crystal  theory  result
B for Ge in the film (site 3, with 5 Ti and 2 Ge as neighbours) at a contact of amorphous Ti0.50(Si,Ge)0.50 on Si0.5Ge0.5, sample 3  PET-MAD (a learned potential, unrelaxed)  E_seg (bulk → site) -0.0242 eV
Cu Σ3(112) CSL boundary with C solute in interstitial void no. 1 (4-fold simulation cell)  PET-MAD (a learned potential)  segregation energy per defect -0.615 eV; grain boundary energy (GBE) 0.497 J/m²; grain boundary expansion 0.192 angstrom
substitutional P on Si site 2 (1 Ti and 4 Si neighbors) in layer 2 of the a-Ti0.50Si0.50/Si interface (sample 7)  r²SCAN (VASP, relaxed)  E_seg (bulk → site) -0.651 eV; electron barrier height shift -0.151 eV; extra volume due to the impurity atom 3.47 Å^3
Σ27(115) grain boundary in Cu (second configuration)  LDA (SIESTA, unrelaxed, basis: double-ζ polarised, transmission mesh ang: 130)  specific resistance γ_R 0.1065 fΩ m²
H3Si-OH bond activation by insertion of SiH2  OrbMol (a learned potential, on PBE0 structures)  binding energy of the pre-reaction complex 63.33 kJ mol⁻¹; insertion activation energy ΔE‡ -32.81 kJ mol⁻¹; Δ_rE -208.83 kJ mol⁻¹
C hopping along Si⁰-Si²⁺-O at a Si(001)/SiO2 interface, model A (entry 66: Si-Si 2.33 Å, Si-O-Si 161°)  PET-MAD (a learned potential)  reaction energy ΔE for the diffusion step 3.16 eV; diffusion barrier 3.16 eV
W Σ3(111) GB with interstitial C at site 1  r²SCAN (CP2K, on a learned potential's structure)  specific resistance γ_R 1.860 fΩ m²
Ne jump along Si(0)-Si(2+)-O in model A of the SiO2/Si(001) interface (entry 12, with Si-Si bond length 2.33 Å and Si-O-Si bond angle 138°)  PET-MAD (a learned potential)  formation energy E_f relative to the atom in bulk crystalline Si -2.70 eV; diffusion barrier 0.182 eV
Si hopping along Si⁰-Si²⁺-O at a Si(001)/SiO2 interface, model B (entry 46: Si-Si 2.34 Å, Si-O-Si 150°) at +1.4% strain  r²SCAN (VASP, on a learned potential's structure)  reaction energy ΔE for the diffusion step -0.847 eV; diffusion barrier 0.297 eV
O on Ru(0001) under -2% strain  BEEF-vdW (VASP)  O adsorption energy at 1/4 ML coverage -2.62 eV; adsorption energy of oxygen on increasing the coverage from 1/4 to 1/2 ML -2.05 eV; differential O adsorption energy from 1/2 to 1 ML -1.37 eV; work-function change Δφ at 1/4 monolayer 0.39 eV; ω_⊥ of adsorbed O at θ = 1/4 ML 487 cm-1
Σ5(310) grain boundary in Co, second form, with its tight atom taken out  PET-MAD (a learned potential)  segregation energy per defect -2.27 eV; grain boundary energy (GBE) 1.44 J/m²; grain boundary expansion 0.217 angstrom
substitutional P on Si site 1 (2 Pt and 2 Si neighbors) in layer 1 of the a-Pt0.50Si0.50/Si interface (sample 3)  a tunnelling model on HSE06 + spin-orbit coupling  log10(ρc [Ω·cm²]) -8.48
chemisorbed oxygen on Ir(111) dosed at 450 K with 10 L of O2  the mean of r²SCAN and BEEF-vdW  E_ads of the last O atoms -1.26 eV; average O adsorption energy -1.45 eV
interstitial B in the amorphous film of an a-Ti0.50Ge0.50/Ge contact (site 1, 3 Ti and 5 Ge neighbors, sample 2)  a tunnelling model on HSE06 + spin-orbit coupling  log10(ρc [Ω·cm²]) -9.06
Sb impurity occupying Si site 2 in the amorphous Ti0.33Si0.67 contact film on Si (sample 2, neighbouring atoms: 3 Ti and 2 Si)  PET-MAD (a learned potential, unrelaxed)  E_seg (bulk → site) -0.626 eV
Cl3Si-PH2 bond activation by insertion of SiF2  HSE06 (Psi4)  binding energy of the pre-reaction complex 9.96 kJ mol⁻¹; insertion activation energy ΔE‡ 66.06 kJ mol⁻¹; Δ_rE -125.26 kJ mol⁻¹
As jump along Si(0)-Si(2+)-O in model A of the SiO2/Si(001) interface (entry 4, Si-Si bond length 2.37 Å, Si-O-Si bond angle 126°) at an applied strain of -1.2%  PET-MAD (a learned potential)  formation energy E_f relative to the atom in bulk crystalline Si 2.77 eV; reaction energy ΔE for the diffusion step 0.916 eV
Sb for Si in plane 4 (site 1, with 1 Ge and 3 Si as neighbours) at a contact of amorphous Ti0.50(Si,Ge)0.50 on Si0.5Ge0.5, sample 4  r²SCAN (VASP, relaxed)  E_seg (bulk → site) -0.441 eV; electron barrier height shift -0.448 eV; extra volume due to the impurity atom 15.2 Å^3
B hop along Si3+–O–Si4+ bridge no. 2 (bridging angle 125°) in Si(001)–SiO2 interface model B  PET-MAD (a learned potential)  formation energy E_f relative to the atom in bulk crystalline Si 1.23 eV; reaction energy ΔE for the diffusion step -0.360 eV
Σ11(332) grain boundary in molybdenum with carbon in interstice 3 and host atoms replaced by carbon at the large-volume site and oxygen at the small-volume site  r²SCAN (our DFT code, relaxing)  segregation energy per defect -0.735 eV; grain boundary expansion 1.48 angstrom; specific resistance γ_R 1.682 fΩ m²
B-doped a-Hf0.50Si0.50/Si contact (sample 1, dopant on Si site 2 in plane 2, with 4 Si neighbors)  a tunnelling model on HSE06 + spin-orbit coupling  log10(ρc [Ω·cm²]) -8.96
H hopping along Si⁰-Si²⁺-CH2(for O) at a Si(110)/SiO2 interface, model H (entry 20: Si-Si 2.40 Å, Si-O-Si 129°)  PET-MAD (a learned potential)  reaction energy ΔE for the diffusion step 0.720 eV; diffusion barrier 1.70 eV
oxygen on Pb(111)  r²SCAN (our DFT code, four layers)  O adsorption energy at 1/4 ML coverage -1.44 eV; adsorption energy of oxygen on increasing the coverage from 1/4 to 1/2 ML -1.48 eV; differential O adsorption energy from 1/2 to 1 ML -1.56 eV; work-function change Δφ at 1/4 monolayer 0.22 eV
O adsorbed on monolayer Pd on Ru(0001)  PET-MAD (a learned potential)  O adsorption energy at 1/4 ML coverage -1.76 eV; adsorption energy of oxygen on increasing the coverage from 1/4 to 1/2 ML -1.05 eV; differential O adsorption energy from 1/2 to 1 ML 0.221 eV; ω_⊥ of adsorbed O at θ = 1/4 ML 462 cm-1
As for Si in the film (site 7, with 4 Ti, 2 Ge and 2 Si as neighbours) at a contact of amorphous Ti0.33(Si,Ge)0.67 on Si0.5Ge0.5, sample 4  a tunnelling model on r²SCAN (VASP, relaxed)  log10(ρc [Ω·cm²]) -9.17
Cu Σ9(221) GB with O segregated to the expanded substitutional site and the compressed site vacant  LDA (SIESTA, on a learned potential's structure, single-ζ)  specific resistance γ_R 1.001 fΩ m²
In-doped a-Ti0.33Si0.67/Si contact (sample 3, dopant on Si site 4 in plane 2, with 4 Si neighbors)  a tunnelling model on HSE06 + spin-orbit coupling  log10(ρc [Ω·cm²]) -9.11
O adsorbed on monolayer Ru on Pt(111) after exposure to 25 L of O2 at 450 K  r²SCAN (VASP)  E_ads of the last O atoms -2.77 eV; average O adsorption energy -3.06 eV
Σ17(334) GB in Mo  LDA (VASP, on a learned potential's structure)  grain boundary energy (GBE) 2.02 J/m²
Σ3 twist (110) grain boundary in Mo with S for its tight atom, in a 2-fold cell  PET-MAD (a learned potential)  segregation energy per defect -0.795 eV; grain boundary energy (GBE) 0.35 J/m²; grain boundary expansion 0.354 angstrom
O adsorbed on monolayer Pt on Ag(111) under +3.4% strain  PET-MAD (a learned potential)  O adsorption energy at 1/4 ML coverage -3.16 eV; adsorption energy of oxygen on increasing the coverage from 1/4 to 1/2 ML -2.10 eV; differential O adsorption energy from 1/2 to 1 ML -0.454 eV; ω_⊥ of adsorbed O at θ = 1/4 ML 289 cm-1
O-doped Ru (10-13) GB (substitutional, loose + tight sites)  PET-MAD (a learned potential)  segregation energy per defect -1.09 eV; grain boundary energy (GBE) -0.939 J/m²; grain boundary expansion 0.877 angstrom